Calculated properties

## tetragonal Sc₂Co in I4/mcm
LAK results
Sc spin magnetic moment ms: 0.00 μB
Co spin magnetic moment ms: 1.51 μB